First-principles data

Ba2 Cr1 N3 (Cmce, No. 64)
functional: r2SCAN
avg. Bader charge (Ba): 1.40 e
avg. Bader charge (Cr): 1.67 e
avg. Bader charge (N): -1.49 e

C13H12BrCl2NO5 (P-1, No. 2)
functional: r2SCAN+rVV10
2p orbital population per C atom (occupied states): 2.5
C 2p-band center vs. VBM (occupied states): -5.25 eV
1s orbital population per H atom (occupied states): 0.7
H 1s-band center vs. VBM (occupied states): -5.33 eV
2p orbital population per O atom (occupied states): 4.3
O 2p-band center vs. VBM (occupied states): -4.14 eV

CaHf4S8 (R-3m)
functional: r2SCAN
EFG tensor eigenvalue V_zz for Ca: -0.80 ×10²¹ V/m²
electric field gradient asymmetry η at the calcium nucleus: 0.00
Ca quadrupolar coupling constant C_Q (absolute value): 0.793 MHz
highest Ca NQR frequency: 0.170 MHz

In1 Mn2 Sc6 (Immm, No. 71)
functional: r2SCAN
DOS(E_F): 0.87 per eV per atom

Al1 Co2 In1 Mn2 Ni2 (P-4m2, No. 115)
functional: r2SCAN with spin–orbit coupling
Co orbital moment for magnetization along the c axis: 0.039 μ_B
Ni orbital moment for magnetization along the c axis: 0.024 μ_B
m_L(Co) with spins along the a direction: 0.039 μ_B
m_L(Ni) with spins along the a direction: 0.024 μ_B

Cl6 Cr1 Sr1 Tl1 (P-31c, No. 163)
functional: r2SCAN+U+rVV10
basal-plane hole effective mass: 0.77 m0
effective hole mass along the crystallographic c axis: 0.85 m0

Ca1 F6 Sn1 (R-3, No. 148)
functional: r2SCAN
EFG tensor eigenvalue V_zz for Ca: -0.33 ×10²¹ V/m²
electric field gradient asymmetry η at the calcium nucleus: 0.00
Ca quadrupolar coupling constant C_Q (absolute value): 0.326 MHz
highest Ca NQR frequency: 0.070 MHz
EFG tensor eigenvalue V_zz for Sn: -0.41 ×10²¹ V/m²
electric field gradient asymmetry η at the tin nucleus: 0.00

Bi2 Mg2 Zn1 (Ibam, No. 72)
functional: r2SCAN+rVV10
3d orbital population per Zn atom (occupied states): 10
centre of gravity of the occupied Zn 3d states with respect to the Fermi energy: -7.87 eV
6s orbital population per Bi atom (occupied states): 1.9
centre of gravity of the occupied Bi 6s states with respect to the Fermi energy: -11.08 eV
6p orbital population per Bi atom (occupied states): 4.5
centre of gravity of the occupied Bi 6p states with respect to the Fermi energy: -2.64 eV

Ca1 O8 P2 Ru1 (C2/m, No. 12)
functional: r2SCAN
formation energy per atom: -2.32 eV atom⁻¹

CaFeCoAs2 (I-4m2)
functional: r2SCAN
average volume per atom: 17.6 Å3/atom

B4 K1 Pt4 (I4/m, No. 87)
functional: r2SCAN
CIELAB lightness L*: 74
CIELAB a*: -3
CIE b*: -5
metric chroma C*_ab: 6

Cr1 O6 Sm1 Te1 (P-31c, No. 163)
functional: r2SCAN+U
θ_CW without 4f moments: -29 K

Au1 S2 Ti1 (P63/mmc, No. 194)
functional: r2SCAN shifted to the HSE06 gap
n(0): 4.32
electronic part of the relative permittivity (ε_el): 18.7
index of refraction at 589 nm: 2.81
long-wavelength birefringence: 0.147
birefringence Δn at 589 nm: 1.288
optical absorption edge at 1 μm⁻¹ (direct transitions only): 0.39 eV

LaAu5Ge2 (Immm)
functional: HSE06
theoretical bandgap energy: 0.00 eV

Cd2 Cl6 Cs1 K1 (Cmcm, No. 63)
functional: r2SCAN+rVV10
average Bader volume of Cs: 33.1 Å^3
average Bader volume of K: 20.8 Å^3
average Bader volume of Cd: 16.9 Å^3
average Bader volume of Cl: 30.0 Å^3

C16H15ClN2O (P-1, No. 2)
functional: r2SCAN+rVV10
electron band mass: 3.20 m0

Pt1 Y1 Zn1 (Cmcm, No. 63)
functional: r2SCAN
ε_2^inter(3 eV): 8.2
ε_2^inter(5 eV): 8.3

CeCl6F2 (P-1)
functional: r2SCAN+rVV10
E_above_hull: 75 meV per atom
crystal binding energy relative to isolated atoms: 3.33 eV atom⁻¹
volumetric mass density: 3.02 g/cm³

Al5 Ni6 Ti1 (Immm, No. 71)
functional: r2SCAN
EFG tensor eigenvalue V_zz for Ti: -0.52 ×10²¹ V/m²
electric field gradient asymmetry η at the titanium nucleus: 0.83
Ti quadrupolar coupling constant C_Q (absolute value): 3.12 MHz
highest Ti NQR frequency: 0.620 MHz

C1 Sb2 Sc6 (Fm-3m, No. 225)
functional: r2SCAN
DOS(E_F): 0.52 per eV per atom

Ag9 Ca1 La2 (R-3m, No. 166)
functional: r2SCAN
hyperbolic window width: 0.00 eV
average interband ε₂ between 800 and 2500 nm: 51

Cr2 Se6 Te1 Tl2 (C2/m, No. 12)
functional: r2SCAN+rVV10
formation energy per atom: -0.52 eV atom⁻¹

Heusler Rh2MnPb
functional: r2SCAN
DOS at E_F with SOC: 0.34 per eV per atom

Ca5 Se8 Y3 (R-3m, No. 166)
functional: r2SCAN+rVV10
Ca-3d N(E_F) per eV per Ca atom: 0.29
Y-4d N(E_F) per eV per Y atom: 1.04
Se-4p N(E_F) per eV per Se atom: 0.054

barentsite (Na7Al(CO3)2(HCO3)2F4)
functional: r2SCAN
elastic modulus c24: 2.2 GPa
elastic modulus c25: -1.9 GPa
elastic modulus c26: -12.3 GPa
elastic modulus c34: 15.0 GPa
elastic modulus c35: 1.9 GPa
elastic modulus c36: -6.6 GPa

Al2 C1 Ru1 Ta3 (Fd-3m, No. 227)
functional: r2SCAN
ε_2^inter(0.5 eV): 99
ε_2^inter(0.75 eV): 61
ε_2^inter(1 eV): 26
ε_2^inter(1.25 eV): 28
ε_2^inter(1.5 eV): 21
ε_2^inter(2 eV): 23

Cl2 O7 Pr2 Ta2 (C2/m, No. 12)
functional: GW (G0W0@r2SCAN)
remark: 4f levels left out
theoretical minimum direct band gap: 5.32 eV
QP weight at the VBM: 0.76
quasiparticle weight at the conduction band minimum: 0.81
theoretical band gap with SOC: 4.96 eV
theoretical smallest same-k valence-to-conduction gap with SOC: 5.25 eV

HfTi3Sn2C2 (P3m1)
functional: r2SCAN
ħω_p (intraband, unscreened): 4.61 eV
lowest of the three principal unscreened plasma energies: 3.03 eV
lowest plasmon energy: 16.07 eV
total solar absorptance of an opaque surface: 47 %
T_lum (film thickness 10 nm): 25 %
hyperbolic window width: 0.00 eV

Au1 Cu2 Pd5 (Immm, No. 71)
functional: r2SCAN
ε_2^inter(3 eV): 10
ε_2^inter(5 eV): 5.1

Cl2 Cu3 Se1 (Cc, No. 9)
functional: r2SCAN
average volume per atom: 19.9 Å3/atom

Cu1 O3 Se1 (P21/c, No. 14)
functional: r2SCAN
elastic modulus c44: 21.3 GPa
elastic modulus c55: 34.8 GPa
elastic modulus c66: 28.0 GPa
elastic modulus c15: 13.5 GPa
elastic modulus c25: 5.5 GPa
elastic modulus c35: 1.2 GPa

Ac2CuGaO6 (P4/mmm)
functional: r2SCAN
VB1–VB2 splitting in the spin channel of the VBM: 0.08 eV